[HSE] V3B3C (Cmcm, No. 63), (001)-oriented surface, 4.4 Å thin film: electronic DOS in a window of about ±0.2 eV centered on the Fermi energy = 0.339 states/eV per atom
[rMS-RPBEl] CaPtAs (calcium platinum arsenide) (P-6m2, No. 187), neutral vacancy on the Ca sublattice (V(Ca)), 24-atom simulation cell, with respect to the elemental phases (remark: doubtful: it includes the strain energy of another functional's geometry): E_f = 3.83 eV
[GGA-PBEsol] NbFe2Pd9 (P4/mmm), neutral Pd vacancy (site 1 of 4), 48-atom cell (remark: not the ground state): electronic DOS in a window of about ±0.4 eV centered on the Fermi energy = 0.882 states/eV per atom, DOS spin polarization near EF = -45.04 %, M_tot per cell = 35.08 μ_B, maximum spin magnetic moment on a single atom = 3.410 μ_B
[r²SCAN] Ni6InSb (nickel indium antimonide) (P-6m2, No. 187), neutral Sb-on-Ni antisite (Sb(Ni)) (site 1 of 2), cell size N_atoms = 24: electronic DOS in a window of about ±0.4 eV centered on the Fermi energy = 0.710 states/eV per atom